1. cubic ScMgCoPt (#216): DFT (r2SCAN) Bader volume averaged over Sc sites 10.1 Å^3, Bader volume averaged over Mg sites 5.4 Å^3, Bader volume averaged over Co sites 18.6 Å^3, Bader volume averaged over Pt sites 29.4 Å^3
2. tetragonal CaIr2Al2 (#129): DFT (r2SCAN) CIELAB lightness 80, CIELAB a* -2, yellowness (b*) 1, chroma C* 2
3. tetragonal RbAu3Tl4 (#123): DFT (r2SCAN) electric field gradient (EFG) Vzz at rubidium nuclei 3.05 ×10²¹ V/m², asymmetry parameter η of the Rb EFG tensor 0.00, Rb quadrupolar coupling magnitude 9.84 MHz, highest-frequency Rb NQR line 4.92 MHz, electric field gradient (EFG) Vzz at thallium nuclei -5.02 ×10²¹ V/m², asymmetry parameter η of the Tl EFG tensor 0.83
4. Y2NiTiO6 (R3): r2SCAN+U yttrium 4d occupation number per atom 1.2, mean energy of the filled yttrium 4d states measured from the valence band edge -2.98 eV, nickel 3d occupation number per atom 8.2, mean energy of the filled nickel 3d states measured from the valence band edge -2.37 eV, titanium 3d occupation number per atom 1.9, mean energy of the filled titanium 3d states measured from the valence band edge -3.28 eV